{"compound": "bare Pt(111)", "system": "reaction HfCl4 → HfCl3* + Cl* at a full inhibitor layer of trimethoxy(propyl)silane (bound by Si(nPr)(OMe)3 → SiC6H15O3* + ½ H2; 1.8 per nm²), 1.67 nm² cell", "method": "r2SCAN+rVV10", "Bader charge of the reacting Pt atom at the transition state [e]": 0.09, "Bader charge of the reacting Hf atom at the transition state [e]": 2.36, "Bader charge of the reacting Cl atom at the transition state [e]": -0.48}